First-principles data

DFT-PBE gives ordered Ge0.75Sn0.25 [C2/m, no. 12] a minimum optical phonon frequency ω_min at the Γ point (imaginary modes negative) of 57.94 cm^-1.
rev-vdW-DF2 gives WReSe3Te [P3m1, no. 156] a minimum optical phonon frequency ω_min at the Γ point (imaginary modes negative) of 11.26 cm^-1.
PET-MAD-S 1.6 (machine-learned potential) gives Ga3AlN4 [Cmmm] a minimum optical phonon frequency ω_min at the Γ point (imaginary modes negative) of 156.2 cm^-1.
EAM (force field) gives Ti2Ag [I4/mmm] (+3% uniaxial strain along [110]) a minimum optical phonon frequency ω_min at the Γ point (imaginary modes negative) of 102.3 cm^-1.
MACE-MPA-0 (machine-learned potential) gives AgCuCr2Se4 [Cm, no. 8] a minimum optical phonon frequency ω_min at the Γ point (imaginary modes negative) of 41.33 cm^-1.
PET-MAD-S 1.6 (machine-learned potential) predicts that InScAl2O6 [P21/c, no. 14] (-0.5% (001) biaxial strain) has a minimum optical phonon frequency ω_min at the Γ point (imaginary modes negative) of -108.5 cm^-1.
DFT-PBEsol gives LiAlPtSn [F-43m, no. 216] a minimum optical phonon frequency ω_min at the Γ point (imaginary modes negative) of 118.5 cm^-1.
PET-OMat-S (machine-learned potential) predicts that ReO3-type tungsten trioxide (+0.8% (001) biaxial strain) has a minimum optical phonon frequency ω_min at the Γ point (imaginary modes negative) of -82.21 cm^-1.